compound	symmetry	system	functional	result
MoTaS2Se2	P3m1, trigonal	S-site As (next to 3 Ta), on 1 of 8 sublattice sites	vdW-DF-C09	near-Fermi-level density of states (DOS, window half-width ≈ 0.4 eV) 0.377 states/eV per atom
Al5TaTi2	P4/mmm, tetragonal	neutral Al antisite on the Ta site, 32-atom supercell	PBEsol	near-Fermi-level density of states (DOS, window half-width ≈ 0.4 eV) 0.524 states/eV per atom
Si2CGe	Pmn21, orthorhombic	C-site B, with 25% boron	PBE	near-Fermi-level density of states (DOS, window half-width ≈ 0.4 eV) 0.089 states/eV per atom
Nb2ZrTa3N3	Cm, monoclinic	-	r2SCAN	near-Fermi-level density of states (DOS, window half-width ≈ 0.4 eV) 0.317 states/eV per atom; enthalpy of mixing ΔH_mix from the P31m end members TaNbN and TaZrN -11.12 meV/atom
ZrHfN	Pmn21, orthorhombic	-	r2SCAN	near-Fermi-level density of states (DOS, window half-width ≈ 0.4 eV) 0.415 states/eV per atom
Ta2TeSe2S	P3m1, trigonal	-	LDA (VWN)	near-Fermi-level density of states (DOS, window half-width ≈ 0.4 eV) 0.533 states/eV per atom
Al5CuMoW	P4/mmm, tetragonal	neutral Cu-site vacancy, 32-atom supercell	r2SCAN	near-Fermi-level density of states (DOS, window half-width ≈ 0.4 eV) 0.155 states/eV per atom
Ta3Nb	Fm-3m	-	r2SCAN	near-Fermi-level density of states (DOS, window half-width ≈ 0.4 eV) 1.243 states/eV per atom